Calculated properties

According to HSE, N on O's site next to Si on Al's site in rhombohedral LaAlO3 [R-3c] has a binding energy Eb for N_O^{3+} + Si_Al^{1+} → (N_O–Si_Al)^{4+} (energy released on pairing) of 0.06 eV, a binding energy Eb for N_O^{0} + Si_Al^{1+} → (N_O–Si_Al)^{1+} (energy released on pairing) of 0.26 eV and a binding energy Eb for N_O^{1-} + Si_Al^{1+} → (N_O–Si_Al)^{0} (energy released on pairing) of 0.49 eV. At the HSE level, the Ga vacancy paired with a Zn-for-Ga substitution (Vac_Ga–Zn_Ga) in gallium nitride (remark: Zn_Ga–v_Ga(-4) may not be converged; Zn_Ga–v_Ga can rearrange into a lower defect) shows a binding energy Eb for Fermi level at the conduction band minimum (energy released on pairing) of -1.45 eV. According to HSE, a Sn-for-Ge substitution paired with a B-for-Ge substitution (Sn_Ge–B_Ge) in zinc-blende SiGe (alloy with ordered site occupancy) (remark: B_Ge–Sn_Ge(-1) can rearrange into a lower defect; Sn_Ge(0) can rearrange into a lower defect) has a binding energy Eb for B_Ge^{1-} + Sn_Ge^{0} → (B_Ge–Sn_Ge)^{1-} (energy released on pairing) of 0.06 eV. According to PBE0, the Zn vacancy paired with a N-for-O substitution (Vac_Zn–N_O) in zinc oxide (remark: N_O–v_Zn(+3) can rearrange into a lower defect; N_O–v_Zn can rearrange into a lower defect; the host may rearrange around N_O(+3)) has a binding energy Eb for N_O^{3+} + Vac_Zn^{0} → (N_O–Vac_Zn)^{3+} (energy released on pairing) of 5.27 eV. At the HSE level, the As vacancy paired with a Be-for-Ga substitution (Vac_As–Be_Ga) in gallium arsenide (remark: the host may rearrange around Be_Ga–v_As(-2); v_As can rearrange into a lower defect) shows a binding energy Eb for Fermi level at the conduction band minimum (energy released on pairing) of -0.15 eV. According to r²SCAN, an O-for-Se substitution paired with a N-for-Se substitution (O_Se–N_Se) in 2H-tungsten diselenide has a binding energy Eb for N_Se^{1-} + O_Se^{0} → (N_Se–O_Se)^{1-} (energy released on pairing) of 0.14 eV. According to HSE, the H interstitial paired with the H interstitial (H_i–H_i) in h-boron nitride [P6_3/mmc] (remark: H_i–H_i(+2) is lower with its parts further apart) has a binding energy Eb for Fermi level at the valence band maximum (energy released on pairing) of -1.04 eV. At the HSE level, the H interstitial paired with the H interstitial (H_i–H_i) in rutile titanium dioxide [P4_2/mnm] (remark: sensitive to the host's soft mode) shows a binding energy Eb for H_i^{1+} + H_i^{1+} → (H_i–H_i)^{2+} (energy released on pairing) of 0.01 eV and a binding energy Eb for H_i^{0} + H_i^{0} → (H_i–H_i)^{0} (energy released on pairing) of 0.03 eV. At the HSE level, a Zn-for-Ga substitution paired with a Ca-for-Ga substitution (Zn_Ga–Ca_Ga) in beta-gallium oxide [C2/m] (remark: the host may rearrange around Ca_Ga–Zn_Ga(+1)) shows a binding energy Eb for Ca_Ga^{0} + Zn_Ga^{1+} → (Ca_Ga–Zn_Ga)^{1+} (energy released on pairing) of 0.24 eV. According to r²SCAN, Hf on Si's site next to interstitial K in alpha-quartz SiO2 [P3221] (remark: the host may rearrange around Hf_Si–K_i(-1); the host may rearrange around K_i(-1)) has a binding energy Eb for Hf_Si^{0} + K_i^{1-} → (Hf_Si–K_i)^{1-} (energy released on pairing) of 0.73 eV. At the PBE0 level, a Ga-for-Zr substitution paired with a Ca-for-Zr substitution (Ga_Zr–Ca_Zr) in m-zirconia (remark: the host may rearrange around Ca_Zr–Ga_Zr(-1); the host may rearrange around Ca_Zr(0)) shows a binding energy Eb for Ca_Zr^{0} + Ga_Zr^{1-} → (Ca_Zr–Ga_Zr)^{1-} (energy released on pairing) of 1.10 eV. At the HSE level, a Sr-for-Hf substitution paired with an Al-for-Hf substitution (Sr_Hf–Al_Hf) in monoclinic HZO [Pc] (alloy with ordered site occupancy) (remark: the host may rearrange around Al_Hf–Sr_Hf(0)) shows a binding energy Eb for Al_Hf^{0} + Sr_Hf^{0} → (Al_Hf–Sr_Hf)^{0} (energy released on pairing) of 1.22 eV. According to HSE, a Zr-for-Al substitution paired with a Hf-for-Al substitution (Zr_Al–Hf_Al) in aluminum nitride has a binding energy Eb for Hf_Al^{1+} + Zr_Al^{1+} → (Hf_Al–Zr_Al)^{2+} (energy released on pairing) of -0.55 eV, a binding energy Eb for Hf_Al^{1+} + Zr_Al^{0} → (Hf_Al–Zr_Al)^{1+} (energy released on pairing) of 0.51 eV, a binding energy Eb for Hf_Al^{0} + Zr_Al^{0} → (Hf_Al–Zr_Al)^{0} (energy released on pairing) of 1.25 eV and a binding energy Eb for Hf_Al^{0} + Zr_Al^{1-} → (Hf_Al–Zr_Al)^{1-} (energy released on pairing) of 1.57 eV. According to r²SCAN, a Si-for-In substitution paired with a S-for-P substitution (Si_In–S_P) in indium phosphide has a binding energy Eb for S_P^{1+} + Si_In^{1+} → (S_P–Si_In)^{2+} (energy released on pairing) of -0.62 eV. According to HSE, a P-for-Si substitution paired with a C-for-N substitution (P_Si–C_N) in sinoite (disilicon dinitride oxide) has a binding energy Eb for C_N^{0} + P_Si^{1+} → (C_N–P_Si)^{1+} (energy released on pairing) of 0.45 eV, a binding energy Eb for C_N^{1-} + P_Si^{1+} → (C_N–P_Si)^{0} (energy released on pairing) of 1.72 eV and a binding energy Eb for C_N^{1-} + P_Si^{1-} → (C_N–P_Si)^{2-} (energy released on pairing) of -0.26 eV. According to PBE0, the O vacancy paired with a Si-for-Hf substitution (Vac_O–Si_Hf) in monoclinic hafnium oxide (remark: some electrons of Si_Hf(-2) may be the host's own) has a binding energy Eb for Si_Hf^{2-} + Vac_O^{0} → (Si_Hf–Vac_O)^{2-} (energy released on pairing) of 0.78 eV. At the HSE level, Bi on Ge's site next to Ga on Ge's site in diamond-cubic Ge [Fd-3m] shows a binding energy Eb for Fermi level at the valence band maximum (energy released on pairing) of 0.44 eV, a binding energy Eb for Fermi level in the middle of the gap (energy released on pairing) of 0.44 eV, a binding energy Eb for Fermi level at the conduction band minimum (energy released on pairing) of 0.44 eV and a binding energy Eb for neutral defects (energy released on pairing) of 1.18 eV. According to PBE0, interstitial H next to interstitial O in beta-Si3N4 [P63/m] has a binding energy Eb for H_i^{1+} + O_i^{0} → (H_i–O_i)^{1+} (energy released on pairing) of 0.43 eV. According to HSE, Hf on La's site next to N on O's site in hexagonal La2O3 [P-3m1] (remark: the host may rearrange around N_O(+2)) has a binding energy Eb for Hf_La^{1+} + N_O^{2+} → (Hf_La–N_O)^{3+} (energy released on pairing) of 0.57 eV. At the HSE level, the Ga vacancy paired with a Mg-for-Ga substitution (Vac_Ga–Mg_Ga) in gallium phosphide (remark: Mg_Ga–v_Ga can rearrange into a lower defect; v_Ga can rearrange into a lower defect) shows a binding energy Eb for Mg_Ga^{1-} + Vac_Ga^{1-} → (Mg_Ga–Vac_Ga)^{2-} (energy released on pairing) of 0.26 eV, a binding energy Eb for Mg_Ga^{1-} + Vac_Ga^{2-} → (Mg_Ga–Vac_Ga)^{3-} (energy released on pairing) of -0.35 eV and a binding energy Eb for Mg_Ga^{1-} + Vac_Ga^{3-} → (Mg_Ga–Vac_Ga)^{4-} (energy released on pairing) of -0.94 eV. At the r²SCAN level, B on Si's site next to Ge on Si's site in 4H-SiC [P63mc] shows a binding energy Eb for B_Si^{1-} + Ge_Si^{0} → (B_Si–Ge_Si)^{1-} (energy released on pairing) of 0.05 eV. At the HSE level, a Ti-for-In substitution paired with a Mg-for-In substitution (Ti_In–Mg_In) in cubic indium oxide shows a binding energy Eb for Fermi level in the middle of the gap (energy released on pairing) of 0.43 eV, a binding energy Eb for Fermi level at the conduction band minimum (energy released on pairing) of 0.43 eV and a binding energy Eb for neutral defects (energy released on pairing) of 2.27 eV. At the PBE0 level, a N-for-O substitution paired with a La-for-Zr substitution (N_O–La_Zr) in tetragonal zirconium silicate [I4_1/amd] (remark: La_Zr–N_O(+5) may not be converged; the host may rearrange around La_Zr–N_O(+5); N_O(+5) can rearrange into a lower defect; N_O(+5) may not be converged; the host may rearrange around N_O(+5)) shows a binding energy Eb for La_Zr^{0} + N_O^{5+} → (La_Zr–N_O)^{5+} (energy released on pairing) of 1.01 eV. According to HSE, the vanadium interstitial paired with a substitutional Au dopant in silicon has a binding energy Eb for Au_Si^{0} + V_i^{2+} → (Au_Si–V_i)^{2+} (energy released on pairing) of 0.97 eV, a binding energy Eb for Au_Si^{0} + V_i^{1+} → (Au_Si–V_i)^{1+} (energy released on pairing) of 1.31 eV, a binding energy Eb for Au_Si^{1-} + V_i^{1+} → (Au_Si–V_i)^{0} (energy released on pairing) of 1.69 eV and a binding energy Eb for Au_Si^{1-} + V_i^{0} → (Au_Si–V_i)^{1-} (energy released on pairing) of 1.95 eV.